Compound & Symmetry & System & Theory & Remark & Result \\
\hline
CrB-type CaSi(001) surface & - & 3.9 Å film & PBE+D3(BJ) & - & electronic density of states near the Fermi level (within about 0.2 eV) 1.231 states/eV per atom \\
SrGa2In2 & Imm2 & (010) surface, 7.3 Å film & PBE+D4 & - & electronic density of states near the Fermi level (within about 0.2 eV) 0.571 states/eV per atom \\
PdPtGeSi(010) surface & P21/m & 7.2 Å film & LDA & - & electronic density of states near the Fermi level (within about 0.2 eV) 0.355 states/eV per atom \\
zirconium titanium silicide ZrTiSi4 & F222 & (110) surface, 4.3 Å film & RPBE & - & electronic density of states near the Fermi level (within about 0.2 eV) 0.450 states/eV per atom \\
SrPtGe3 & I4mm & (100) surface, 9.0 Å film & LDA & - & electronic density of states near the Fermi level (within about 0.2 eV) 0.369 states/eV per atom \\
cobalt palladium silicide CoPdSi2 & P21 & (100) surface, 13.9 Å film & PBEsol & - & electronic density of states near the Fermi level (within about 0.2 eV) 0.493 states/eV per atom \\
zirconium tungsten nitride ZrWN2 & P-6m2 & (11-20) surface, 7.3 Å film & r2SCAN & - & electronic density of states near the Fermi level (within about 0.2 eV) 0.290 states/eV per atom \\
ZrTiPTe2 & R3m & 2D sheet, 2 layers & PBE+D3(BJ) & - & electronic density of states near the Fermi level (within about 0.2 eV) 0.470 states/eV per atom \\
HfTiAg intermetallic & I4mm & (100) surface, 4.6 Å film & PBEsol & - & electronic density of states near the Fermi level (within about 0.2 eV) 1.470 states/eV per atom \\
Mg5Au intermetallic & R32 & (10-10) surface, 9.3 Å film & LDA & doubtful & electronic density of states near the Fermi level (within about 0.2 eV) 0.394 states/eV per atom \\
CoFe & - & (001) film, about 8 Å thick ({110} on the underlying cubic axes), with Cu for the outermost Fe & PBEsol & - & electronic density of states near the Fermi level (within about 0.2 eV) 0.795 states/eV per atom; electron spin polarization in an energy window around E_F -53.49 %; max. atomic spin moment m_s 2.550 Bohr magnetons \\
NiPt & R-3m & (10-10) surface, 6.2 Å film & LDA & - & electronic density of states near the Fermi level (within about 0.2 eV) 1.866 states/eV per atom; electron spin polarization in an energy window around E_F -37.54 %; max. atomic spin moment m_s 0.715 Bohr magnetons \\